We ran r2SCAN meta-GGA on the neutral S vacancy (V_S) (site 2 of 3) in ordered Mg0.2Cd0.8S (space group I-4m2) (30-atom cell, from the pure elements) and found that its defect formation energy is 3.1 eV.
We ran RPA@r2SCAN on SiGeC3 (space group Cm) and found that its mixing energy relative to Si2C3 and Ge2C3 in the Cm structure is -0.696 meV atom⁻¹.
When Ag5Pt7 (space group Pmm2) is calculated with OFR2, the density of states within about 0.4 eV of the Fermi energy is 0.755 states/eV per atom.
We ran r2SCAN+D3(BJ) on Ga replacing In (Ga_In) (site 1 of 2) in In3Te4 (space group R-3m) (1 in 12) and found that its ΔE_sub is 0.4 eV.
We ran r2SCAN meta-GGA on the Pb2MgSSe2(100) surface (space group Imm2) (10.2 Å film) and found that its E_surf is 0.6 J/m².
When the (100) surface of Hg2SeTe (space group P-4m2) (20.2 Å film) is calculated with HISS+SOC, the electron affinity χ is 4.9 eV.
When the (11-20) surface of FrLuSe2 (space group R-3m) (8.2 Å film) is calculated with r2SCAN+rVV10, the calculated band-gap energy is 2.4 eV.
When MgCd2SSe2 (space group Cmc21) is calculated with MACE-MPA-0 (machine-learned potential), the lowest zone-center optical phonon frequency (negative if imaginary) is 40.14 cm^-1.
When an isolated sheet of SnPb5Se6 (space group Amm2) (2 layers) is calculated with r2SCAN+rVV10, the hole conductivity effective mass (directional harmonic mean) is 0.243 m₀.
We ran PET-MAD-S 1.6 (machine-learned potential) on RbTl3Ta2S2Br10 (space group Pmm2) and found that its Γ-point frequency of the computational cell's topmost phonon branch is 475.7 cm^-1.
We ran r2SCAN meta-GGA on a neutral Al vacancy (site 2 of 2) in Sc2InAl2N5 (space group Imm2) (50-atom cell) and found that its average outward relaxation of the first-neighbor shell around the defect is 0.167 Å and its maximum atomic displacement in the host lattice is 0.203 Å.
When a neutral native La interstitial (La_i) in SnLa3O2 (space group I4/mmm) (30-atom cell) is calculated with optPBE-vdW, the density of states within about 0.4 eV of the Fermi energy is 0.497 states/eV per atom.